DFT results

[DFT-HSE06] SrV3O8 (110) [C2/m, #12], film thickness 9.3 Å (remark: doubtful: it includes the strain energy of another functional's geometry): specific surface energy = 0.9 J m⁻²
[DFT-PBEsol] In7AlP2Sb6 [Pm, #6], Se(P) center (next to 4 In), sublattice concentration 1/4: substitutional energy = -0.3 eV